Crystal & Space group & System & Method & Remark & Work function φ [eV] & lab value \\
\hline
tetragonal BaZn$_2$AlGe & I4mm & (100) slab, 8.9 Å slab & HISS+SOC & - & 3.41 & - \\
monoclinic FeCo$_4$Ni$_8$ & C2/m & (110) slab, 9.5 Å slab & BEEF-vdW & - & 4.70 & - \\
orthorhombic NiAuSn$_2$ & Pmmn & (100) slab, 7.7 Å slab & PBEsol & - & 4.43 & - \\
hexagonal ScCuGe & P$\bar{6}$2m & (10$\bar{1}$0) slab, 16.7 Å slab & HSE06 & - & 3.04 & - \\
Sr2Cu3Al6 & P-62m & (10-10) surface, 6.7 Å film & HSE06 & doubtful & 3.18 & - \\
hexagonal Pd$_3$Cu & P6$_3$/mmc & (0001) slab, 8.9 Å slab & PBEsol & - & 5.22 & - \\
Ti6C2O & P42/mnm & (001) surface, 4.6 Å film & r²SCAN+D3(BJ)-ATM & - & 3.52 & - \\
CuSnSb & F-43m & (110) surface, 4.6 Å film & HISS & - & 4.73 & - \\
tetragonal Sc$_3$Rh$_2$Pt & P4/mmm & (101) slab, 9.1 Å slab & PBEsol & - & 3.42 & - \\
rhombohedral YNi$_4$Ga$_2$Al & R$\bar{3}$m & (11$\bar{2}$0) slab, 4.0 Å slab & HSE06 & - & 4.24 & - \\
CoV & - & film with its surfaces parallel to the (110) planes, about 10 Å thick, with copper in place of the outermost cobalt & r2SCAN & doubtful & 4.52 & - \\
tetragonal Nb$_5$Pd$_4$Au & P4/mmm & (101) slab, 11.1 Å slab & GAM & - & 4.09 & - \\
PtCu6 & R-3 & (11-20) surface, 10.2 Å film & HSE06 & - & 4.35 & - \\
trigonal VMoP$_2$ & P$\bar{3}$m1 & (10$\bar{1}$0) slab, 5.4 Å slab & r2SCAN & - & 4.88 & - \\
Ti & P6/mmm & (10-11) surface, 6.8 Å film & SG4 & - & 3.96 & Ti (P63/mmc): work function = 4.3 eV \\
monoclinic NiV$_2$Se$_6$ & C2/m & two-dimensional structure, 2 monolayers & SG4 & - & 5.06 & - \\